First-principles data

The band of the O-H stretch of weakly hydrogen-bonded OH bonded to Si (one mode per cell) at the reacting site before the step O-H* + O-Ru(EtCp)* → (O)2Ru* + EtCpH (earlier: Ru(EtCp)(dmpd) binds at O-H and loses dmpd as Hdmpd; dmpd = 2,4-dimethylpentadienyl) on amorphous SiO2 with 4.1 OH per nm² (1.5 nm² cell) was studied in rev-vdW-DF2 (remark: one small patch, and a learned potential made the glass), where its mean length of the stretching bonds equals 0.977 Å.